Simulation summary

| Formula | Method | Remark | Result |
|---|---|---|---|
| crystalline W/a-Al2O3 | DFT (r2SCAN) | a learned potential made the glass; this method failed its lab check | effective workfunction Φ_eff 4.354 eV |
| rhombohedral ScCl3 (0001)/hexagonal WS2 (0001) interface | r²SCAN+rVV10 with HSE06 band edges | - | band offset VBM(ScCl3) − VBM(WS2) -3.45 eV; band offset CBM(ScCl3) − CBM(WS2) 0.20 eV |
| largely disordered CaRe/a-ZrO2, with 4.5 O/nm² at the interface | r²SCAN with HSE06 band edges | a learned potential made the glass; doubtful | Schottky barrier Φp 4.394 eV |
| cubic VH2 (111) contact to hexagonal Al5C3N (0001) | r²SCAN+rVV10 with HSE06 band edges | this method failed a lab check: a barrier's change between two metals on one substrate | Schottky barrier Φn 0.96 eV; Schottky barrier Φp 1.35 eV |
| cubic LuNiSb (100)/orthorhombic Ba2PdF6 (100) interface | r²SCAN+rVV10 with HSE06 band edges | - | band offset VBM(LuNiSb) − VBM(Ba2PdF6) 2.95 eV; band offset CBM(LuNiSb) − CBM(Ba2PdF6) -0.73 eV |
| Si (110) with a SrSi overlayer, with segregated Te | DFT (r2SCAN) | - | γ_int 0.12 J m⁻² |
| Al0.75Ga0.25N/In0.3125Al0.4375Ga0.25N on GaN(0001) | HSE06 + spin-orbit coupling | - | band offset CBM(In0.3125Al0.4375Ga0.25N) − CBM(Al0.75Ga0.25N) -1.253 eV; calculated Eg(Al0.75Ga0.25N) 4.544 eV; calculated Eg(In0.3125Al0.4375Ga0.25N) 2.752 eV |
| Ba (110) on a Mo2C (111) (ζ-Fe2N type) substrate | r²SCAN+rVV10 | - | ideal work of separation 1.95 J m⁻²; adhesion energy Wad (capped at twice the metal's surface energy) 0.80 J m⁻²; θc 0 °; separation between the metal and substrate slabs 1.82 Å |